Computed values

epsilon-VO5P (Cc, no. 9), 300 K
functional: r2SCAN meta-GGA
κ_ph: 5.4 W/(m·K)
lattice contribution to thermal conductivity in the isotopically pure limit: 5.4 W/(m·K)
κ_ph with boundary scattering for 100 nm grains: 4.0 W/(m·K)
thermal diffusivity due to phonons: 2.4 mm²/s
volumetric heat capacity at constant volume: 2.28 MJ/(m³ K)
C_v-weighted anharmonic phonon linewidth as % of frequency: 1.6

monoclinic Ca6Se5 (C2/m, no. 12), 600 K
functional: r2SCAN+rVV10
κ_ph: 3.4 W/(m·K)
lattice contribution to thermal conductivity in the isotopically pure limit: 3.5 W/(m·K)
κ_ph with boundary scattering for 100 nm grains: 2.5 W/(m·K)
thermal diffusivity due to phonons: 2.3 mm²/s
volumetric heat capacity at constant volume: 1.48 MJ/(m³ K)
C_v-weighted anharmonic phonon linewidth as % of frequency: 2.3

monoclinic BaAs2O6 (C2/c, no. 15), 300 K
functional: r2SCAN meta-GGA
κ_ph: 4.0 W/(m·K)
lattice contribution to thermal conductivity in the isotopically pure limit: 4.0 W/(m·K)
κ_ph with boundary scattering for 100 nm grains: 3.1 W/(m·K)
thermal diffusivity due to phonons: 1.9 mm²/s
volumetric heat capacity at constant volume: 2.10 MJ/(m³ K)
C_v-weighted anharmonic phonon linewidth as % of frequency: 1.5

LaPdSbO6 (P312), at 600 K
functional: r2SCAN meta-GGA
κ_ph: 4.4 W/(m·K)
lattice contribution to thermal conductivity in the isotopically pure limit: 4.4 W/(m·K)
κ_ph with boundary scattering for 100 nm grains: 3.5 W/(m·K)
thermal diffusivity due to phonons: 1.6 mm²/s
volumetric heat capacity at constant volume: 2.77 MJ/(m³ K)
C_v-weighted anharmonic phonon linewidth as % of frequency: 1.9

tetragonal MoNd2O6 (I4_1/acd, no. 142), 300 K
functional: r2SCAN meta-GGA
κ_ph: 3.1 W/(m·K)
lattice contribution to thermal conductivity in the isotopically pure limit: 3.2 W/(m·K)
κ_ph with boundary scattering for 100 nm grains: 2.7 W/(m·K)
thermal diffusivity due to phonons: 1.4 mm²/s
volumetric heat capacity at constant volume: 2.25 MJ/(m³ K)
C_v-weighted anharmonic phonon linewidth as % of frequency: 3.0

orthorhombic CsIO3 (Pmn2_1, no. 31), 300 K
functional: r2SCAN meta-GGA
a-axis phonon thermal conductivity κ_ph: 0.96 W/(m·K)
lattice thermal conductivity κ_l in the b direction: 0.93 W/(m·K)
κ_ph ∥ c: 0.81 W/(m·K)

orthorhombic GaInMnO4 (Imma, no. 74), 300 K
functional: r2SCAN+U
κ_ph: 19 W/(m·K)
lattice contribution to thermal conductivity in the isotopically pure limit: 19 W/(m·K)
κ_ph with boundary scattering for 100 nm grains: 8.0 W/(m·K)
thermal diffusivity due to phonons: 6.9 mm²/s
volumetric heat capacity at constant volume: 2.78 MJ/(m³ K)
C_v-weighted anharmonic phonon linewidth as % of frequency: 1.6

tetragonal SnMgAg2S4 (I-4, no. 82), 300 K
functional: r2SCAN meta-GGA
a-axis phonon thermal conductivity κ_ph: 0.75 W/(m·K)
lattice thermal conductivity κ_l in the b direction: 0.75 W/(m·K)
κ_ph ∥ c: 0.71 W/(m·K)

Rb3Sr2UO6 (C2/m), at 300 K
functional: r2SCAN+U
κ_ph: 3.0 W/(m·K)
lattice contribution to thermal conductivity in the isotopically pure limit: 3.0 W/(m·K)
κ_ph with boundary scattering for 100 nm grains: 2.3 W/(m·K)
thermal diffusivity due to phonons: 1.5 mm²/s
volumetric heat capacity at constant volume: 1.96 MJ/(m³ K)
C_v-weighted anharmonic phonon linewidth as % of frequency: 2.3

trigonal MnCaTeO6 (P312, no. 149), 600 K
functional: r2SCAN+U
κ_ph: 6.2 W/(m·K)
lattice contribution to thermal conductivity in the isotopically pure limit: 6.3 W/(m·K)
κ_ph with boundary scattering for 100 nm grains: 4.8 W/(m·K)
thermal diffusivity due to phonons: 2.0 mm²/s
volumetric heat capacity at constant volume: 3.04 MJ/(m³ K)
C_v-weighted anharmonic phonon linewidth as % of frequency: 1.8

Ag2MgF8 (P21/c), at 600 K
functional: r2SCAN meta-GGA
κ_ph: 1.2 W/(m·K)
lattice contribution to thermal conductivity in the isotopically pure limit: 1.2 W/(m·K)
κ_ph with boundary scattering for 100 nm grains: 1.2 W/(m·K)
thermal diffusivity due to phonons: 0.42 mm²/s
volumetric heat capacity at constant volume: 2.96 MJ/(m³ K)
C_v-weighted anharmonic phonon linewidth as % of frequency: 7.8

Ba4Ga2Te2S5 (P4/mbm), at 600 K
functional: r2SCAN+rVV10
a-axis phonon thermal conductivity κ_ph: 0.93 W/(m·K)
lattice thermal conductivity κ_l in the b direction: 0.93 W/(m·K)
κ_ph ∥ c: 1.1 W/(m·K)

triclinic ordered TiGe0.125Si0.875 (P-1, no. 2), 600 K
functional: r2SCAN meta-GGA
remark: metallic, and in good metals electrons carry most of the heat; the lattice part leaves out scattering by electrons, so may be too high
a-axis phonon thermal conductivity κ_ph: 7.8 W/(m·K)
lattice thermal conductivity κ_l in the b direction: 7.5 W/(m·K)
κ_ph ∥ c: 8.1 W/(m·K)

GaAl2VO6 (R3), at 300 K
functional: r2SCAN+U
κ_ph: 12 W/(m·K)
lattice contribution to thermal conductivity in the isotopically pure limit: 12 W/(m·K)
κ_ph with boundary scattering for 100 nm grains: 7.4 W/(m·K)
thermal diffusivity due to phonons: 3.8 mm²/s
volumetric heat capacity at constant volume: 3.13 MJ/(m³ K)
C_v-weighted anharmonic phonon linewidth as % of frequency: 1.4

olivine-type Mg2SiS4 (Pnma), at 300 K
functional: r2SCAN meta-GGA
a-axis phonon thermal conductivity κ_ph: 3.2 W/(m·K)
lattice thermal conductivity κ_l in the b direction: 4.3 W/(m·K)
κ_ph ∥ c: 6.5 W/(m·K)

Zn2GeSiAs4 (I-42m), at 300 K
functional: r2SCAN meta-GGA
a-axis phonon thermal conductivity κ_ph: 25 W/(m·K)
lattice thermal conductivity κ_l in the b direction: 25 W/(m·K)
κ_ph ∥ c: 19 W/(m·K)